First-principles data

crystal & space group & system & method & remark & result \\
\hline
triclinic Ru2Al11Pb & P1 & middle pair & DFT-PBEsol & doubtful: the average over energy may be far from the value at the Fermi level itself, and can even change the other way & density of states within about 0.4 eV of the Fermi level 0.303 states/eV per atom \\
tetragonal Mg2Y3 & P4/mmm & - & r2SCAN+SOC & - & density of states within about 0.4 eV of the Fermi level 1.143 states/eV per atom \\
monoclinic NaTi5Se8 & C2/m & Se_i^0, 28-atom cell & rev-vdW-DF2 & - & density of states within about 0.4 eV of the Fermi level 0.677 states/eV per atom \\
Sr2Pt4PdGa3 & P-4m2 & - & DFT (LDA) & - & density of states within about 0.4 eV of the Fermi level 0.443 states/eV per atom \\
tetragonal Ag12Sn2BiSb & I4/mmm & - & LDA (VWN) & - & density of states within about 0.4 eV of the Fermi level 0.287 states/eV per atom \\
tetragonal MoNi2Si2 & P4/mbm & As_Si, 1 in 12 & r2SCAN+SOC & - & density of states within about 0.4 eV of the Fermi level 0.267 states/eV per atom \\
hexagonal Nb2ZnAl3 & P63/mmc & Ni_Zn, 1 in 6 & HISS & - & density of states within about 0.4 eV of the Fermi level 0.249 states/eV per atom \\
orthorhombic Ta5Si3 & Fmmm & Pb_Ta (11-fold site), 1 in 20 & WC & - & density of states within about 0.4 eV of the Fermi level 0.398 states/eV per atom \\
tetragonal LaPdSi & I41md & - & BEEF-vdW & - & density of states within about 0.4 eV of the Fermi level 0.649 states/eV per atom \\
TiTaC & R3m & Hf substituting for Ta (site 1 of 2), 1 in 8 & DFT-r2SCAN & - & density of states within about 0.4 eV of the Fermi level 0.588 states/eV per atom \\
trigonal Nb2MoSe2Te4 & P3m1 & Bi_Te (site 3 of 4), 1 in 16 & optB88-vdW & doubtful: the cells may differ in a second way, such as a distortion that only some of them made, so their differences needn't come from the stated change & density of states within about 0.4 eV of the Fermi level 0.615 states/eV per atom \\
tetragonal TiNbCo5Al & P4/mmm & - & DFT-r2SCAN & - & density of states within about 0.4 eV of the Fermi level 0.440 states/eV per atom; spin polarisation near the Fermi level -10.69 %; largest spin moment on one atom 1.276 μB \\
beta-MoTe2 & - & - & r2SCAN+SOC & - & density of states within about 0.4 eV of the Fermi level 0.301 states/eV per atom \\
tetragonal ZnAl & P4/nmm & Va_Al^0, 32-atom cell & DFT-r2SCAN & doubtful & density of states within about 0.4 eV of the Fermi level 0.336 states/eV per atom \\
monoclinic Mg3InLa2PtLi & Cm & - & HSEsol & - & density of states within about 0.4 eV of the Fermi level 0.512 states/eV per atom \\
AlB2-type YB2 & - & Na_Y, 1 in 8 & DFT-r2SCAN & - & density of states within about 0.4 eV of the Fermi level 0.248 states/eV per atom \\